The (001) surface of TaIrSi in Pnma (7.3 Å film) was studied in r²SCAN, where its average nearest-neighbor distance equals 2.469 Å, its slab thickness d between the centres of the outermost atoms equals 5.762 Å and its minimum interatomic distance equals 2.348 Å.

Within r²SCAN, the AuPd₄Ca₅(110) surface in P4/mmm, #123 (9.9 Å slab) is found to have an average nearest-neighbor distance of 2.911 Å, a slab thickness d between the centres of the outermost atoms of 7.694 Å and a minimum interatomic distance of 2.851 Å.

Within r²SCAN, the (11-20) surface of WTi2VC4 in R3m (6.0 Å film) is found to have an average nearest-neighbor distance of 1.997 Å, a slab thickness d between the centres of the outermost atoms of 4.640 Å and a minimum interatomic distance of 1.892 Å.

The (010) facet of CaZrO₃ (calcium zirconate) in Cmcm, #63 (15.5 Å slab) was studied in HSE06, where its average nearest-neighbor distance equals 2.116 Å, its slab thickness d between the centres of the outermost atoms equals 14.53 Å and its minimum interatomic distance equals 2.030 Å.

Within r²SCAN, the (11-20) surface of Hg2ZnSe3 in P3m1 (4.2 Å film) is found to have an average nearest-neighbor distance of 2.487 Å, a slab thickness d between the centres of the outermost atoms of 2.743 Å and a minimum interatomic distance of 2.372 Å.

the Ga₅AuTi₆(001) surface in Immm, #71 (17.7 Å slab) was studied in r²SCAN, where its average nearest-neighbor distance equals 2.753 Å, its slab thickness d between the centres of the outermost atoms equals 16.05 Å and its minimum interatomic distance equals 2.725 Å.

the WTa₂Ge₃Si₃(001) surface in C2, #5 (19.8 Å slab) was studied in r²SCAN, where its average nearest-neighbor distance equals 2.554 Å, its slab thickness d between the centres of the outermost atoms equals 18.15 Å and its minimum interatomic distance equals 2.485 Å.

the PtTa(101) surface in P4/mmm, #123 (9.2 Å slab) was studied in r²SCAN, where its average nearest-neighbor distance equals 2.761 Å, its slab thickness d between the centres of the outermost atoms equals 6.891 Å and its minimum interatomic distance equals 2.750 Å.